First-principles data

Within harmonic transition-state theory on rev-vdW-DF2, the dissociation of adsorbed MoF2 into adsorbed MoF and F on F-precovered Mo(110) (3.6 F atoms per nm²) (surface cell area 1.12 nm²) (remark: this method missed its lab check on clean surfaces' barriers) is found to have a log10(k_1/s⁻¹), forward step, T = 200 °C of 2.7, a log10(k_1/s⁻¹), forward step, T = 300 °C of 4.5, a log10(k_1/s⁻¹), forward step, T = 400 °C of 5.8 and a log10 of the reverse reaction rate per site in s⁻¹ at unit coverages and 300 °C of 5.7.
Within harmonic transition-state theory on RPBE//rev-vdW-DF2, the dissociation of adsorbed HCOOH into adsorbed HCOO and H on Ru(0001) with 1.3 preadsorbed ethylbenzene molecules per nm² (1.59 nm² cell, PhEt: ethylbenzene) is found to have a log10(k_1/s⁻¹), forward step, T = 200 °C of 10.9, a log10(k_1/s⁻¹), forward step, T = 300 °C of 11.3, a log10(k_1/s⁻¹), forward step, T = 400 °C of 11.6 and a log10 of the reverse reaction rate per site in s⁻¹ at unit coverages and 300 °C of 2.9.